Within RPBE + Boltzmann transport with electron-phonon scattering, Li2PdIn (F-43m) (remark: the same calculation in r2SCAN missed its lab check) is found to have a phonon-limited electrical resistivity at 295 K of 9.57 μΩ·cm and an electron mean free path at 295 K, ρλ/ρ_ph of 9.90 nm.

tetragonal YPd2Si2 (I4/mmm) was studied in RPBE + Boltzmann transport (remark: the same calculation in r2SCAN missed its lab check), where its ρ_a(295 K), phonon-limited equals 22.7 μΩ·cm, its phonon-limited electrical resistivity along c at 295 K equals 9.33 μΩ·cm and its phonon-limited electrical resistivity at 295 K, averaged over directions equals 15.4 μΩ·cm.

tetragonal HfCuSi2 (P4/nmm) was studied in r2SCAN + Boltzmann transport with electron-phonon scattering (remark: this method missed its lab check), where its ρ_a(295 K), phonon-limited equals 17.2 μΩ·cm, its phonon-limited electrical resistivity along c at 295 K equals 30.1 μΩ·cm, its 295 K lattice-scattering resistivity ρ_ph (harmonic mean over the three principal axes) equals 20.0 μΩ·cm and its electron mean free path at 295 K, ρλ/ρ_ph equals 7.26 nm.

Within r2SCAN + spin-orbit coupling + Boltzmann transport, Cr3Si-type Mo3Sn (remark: the same calculation in r2SCAN missed its lab check) is found to have a phonon-limited electrical resistivity at 295 K of 18.2 μΩ·cm, a phonon-limited electrical resistivity at 373 K of 23.5 μΩ·cm and a phonon-limited electrical resistivity at 673 K of 43.7 μΩ·cm.